Ir3PtZr4 (space group Pm, monoclinic) by r2SCAN meta-GGA (remark: metallic, and in good metals electrons carry most of the heat) -> bulk over shear modulus 3.97, longitudinal sound speed 4.28 km/s, transverse sound speed 1.86 km/s, mean sound speed 2.10 km/s, Debye temperature 236 K, minimum lattice thermal conductivity 0.63 W/(m K)
Ru3Ta (space group Imm2, orthorhombic) by r2SCAN meta-GGA (remark: metallic, and in good metals electrons carry most of the heat) -> bulk over shear modulus 2.10, longitudinal sound speed 5.92 km/s, transverse sound speed 3.19 km/s, mean sound speed 3.56 km/s, Debye temperature 435 K, minimum lattice thermal conductivity 1.2 W/(m K)
CaCoF6Sr (space group P-31c, trigonal) by r²SCAN+U -> bulk over shear modulus 2.73, longitudinal sound speed 5.21 km/s, transverse sound speed 2.58 km/s, mean sound speed 2.90 km/s, Debye temperature 346 K, minimum lattice thermal conductivity 0.93 W/(m K)
Sc4GaPSe2 (space group P2/m) by r2SCAN meta-GGA (remark: metallic, and in good metals electrons carry most of the heat) -> bulk over shear modulus 1.61, longitudinal sound speed 5.82 km/s, transverse sound speed 3.39 km/s, mean sound speed 3.76 km/s, Debye temperature 411 K, minimum lattice thermal conductivity 0.94 W/(m K)
Ti3Zn2O (space group P4132) by r2SCAN meta-GGA (remark: metallic, and in good metals electrons carry most of the heat) -> bulk over shear modulus 1.47, longitudinal sound speed 6.84 km/s, transverse sound speed 4.09 km/s, mean sound speed 4.52 km/s, Debye temperature 570 K, minimum lattice thermal conductivity 1.5 W/(m K)
Ru2CrGa (space group P4/mmm) by r2SCAN meta-GGA (remark: metallic, and in good metals electrons carry most of the heat) -> bulk over shear modulus 1.79, longitudinal sound speed 6.39 km/s, transverse sound speed 3.62 km/s, mean sound speed 4.02 km/s, Debye temperature 506 K, minimum lattice thermal conductivity 1.4 W/(m K)
Ba5SrSb4 (space group C2/m) by r²SCAN+rVV10 -> bulk over shear modulus 2.19, longitudinal sound speed 3.02 km/s, transverse sound speed 1.61 km/s, mean sound speed 1.80 km/s, Debye temperature 152 K, minimum lattice thermal conductivity 0.28 W/(m K)
BBi2Nb4 (space group I4/m, tetragonal) by r2SCAN meta-GGA (remark: metallic, and in good metals electrons carry most of the heat) -> bulk over shear modulus 1.61, longitudinal sound speed 4.53 km/s, transverse sound speed 2.65 km/s, mean sound speed 2.93 km/s, Debye temperature 327 K, minimum lattice thermal conductivity 0.76 W/(m K)
double perovskite tricalcium tungstate by r2SCAN meta-GGA -> bulk over shear modulus 1.90, longitudinal sound speed 6.59 km/s, transverse sound speed 3.66 km/s, mean sound speed 4.08 km/s, Debye temperature 519 K, minimum lattice thermal conductivity 1.4 W/(m K)
α-SnS (space group Pnma) by r²SCAN+rVV10 -> bulk over shear modulus 1.50, longitudinal sound speed 3.48 km/s, transverse sound speed 2.07 km/s, mean sound speed 2.29 km/s, Debye temperature 235 K, minimum lattice thermal conductivity 0.50 W/(m K); vs experiment: longitudinal speed of sound 3715 m/s (ultrasonic pulse echo), transverse speed of sound 1701 m/s (ultrasonic pulse echo), Debye temperature 198 K (from elastic constants, ultrasonic pulse echo)
CP3Sc8Se4 (space group R-3m, rhombohedral) by r2SCAN meta-GGA (remark: metallic, and in good metals electrons carry most of the heat) -> bulk over shear modulus 1.43, longitudinal sound speed 6.69 km/s, transverse sound speed 4.03 km/s, mean sound speed 4.45 km/s, Debye temperature 498 K, minimum lattice thermal conductivity 1.2 W/(m K)
CuFe2Ni2 (space group C2/m, monoclinic) by r2SCAN meta-GGA (remark: metallic, and in good metals electrons carry most of the heat) -> bulk over shear modulus 2.76, longitudinal sound speed 5.65 km/s, transverse sound speed 2.79 km/s, mean sound speed 3.13 km/s, Debye temperature 416 K, minimum lattice thermal conductivity 1.2 W/(m K)